Calculated properties

Task: estimate the G0W0@ωB97X-D3(BJ)//ωB97X-D3(BJ) result for gaseous InMe2(NEtMe) (name: (ethylmethylamido)dimethylindium) (remark: not checked against measurements).
Answer: negative of the energy of occupied level 14 relative to vacuum, counted from the highest, degenerate levels grouped 21.6 eV, negative of the energy of occupied level 15 relative to vacuum, counted from the highest, degenerate levels grouped 23.3 eV, negative of the energy of occupied level 16 relative to vacuum, counted from the highest, degenerate levels grouped 23.7 eV, negative of the energy of occupied level 17 relative to vacuum, counted from the highest, degenerate levels grouped 23.8 eV, negative of the energy of occupied level 18 relative to vacuum, counted from the highest, degenerate levels grouped 23.8 eV and negative of the energy of occupied level 19 relative to vacuum, counted from the highest, degenerate levels grouped 26.9 eV

Task: estimate the G0W0@ωB97X-D3(BJ)//ωB97X-D3(BJ) result for gaseous ZnMe(StBu) (name: (tert-butanethiolato)(methyl)zinc) (remark: not checked against measurements).
Answer: negative of the energy of occupied level 14 relative to vacuum, counted from the highest, degenerate levels grouped 17.9 eV, negative of the energy of occupied level 15 relative to vacuum, counted from the highest, degenerate levels grouped 21.5 eV, negative of the energy of occupied level 16 relative to vacuum, counted from the highest, degenerate levels grouped 21.5 eV, negative of the energy of occupied level 17 relative to vacuum, counted from the highest, degenerate levels grouped 22.5 eV and negative of the energy of occupied level 18 relative to vacuum, counted from the highest, degenerate levels grouped 25.8 eV

Q: What does G0W0@ωB97X-D3(BJ)//ωB97X-D3(BJ) give for gaseous Te(iPr)Cl (name: chloro(isopropyl)tellurium) (remark: not checked against measurements)?
A: The negative of the energy of occupied level 14 relative to vacuum, counted from the highest, degenerate levels grouped is 25.4 eV.

Task: estimate the G0W0@ωB97X-D3(BJ)//ωB97X-D3(BJ) result for gaseous SnMe(NMe2)3 (name: tris(dimethylamido)(methyl)tin) (remark: not checked against measurements).
Answer: negative of the energy of occupied level 14 relative to vacuum, counted from the highest, degenerate levels grouped 16.8 eV, negative of the energy of occupied level 15 relative to vacuum, counted from the highest, degenerate levels grouped 19.7 eV, negative of the energy of occupied level 16 relative to vacuum, counted from the highest, degenerate levels grouped 20.2 eV, negative of the energy of occupied level 17 relative to vacuum, counted from the highest, degenerate levels grouped 22.5 eV and negative of the energy of occupied level 18 relative to vacuum, counted from the highest, degenerate levels grouped 27.0 eV